{"formula": "SrHg", "sg": "Pm-3m", "xc": "MACE-MPA-0 (machine-learned potential)", "K0 [GPa]": 27}
{"formula": "PrAuCd", "sg": "P63/mmc", "xc": "PET-OMat-S (machine-learned potential)", "K0 [GPa]": 61}